First-principles data

formula	symmetry	system	functional	average DOS within approximately ±0.2 eV of the Fermi level [states/eV per atom]
Nb3W4Mo	No. 99	-	HSE06 hybrid DFT	0.453
MnNiN2	I-42d	(110) surface, 7.5 Å film	r2SCAN meta-GGA	0.616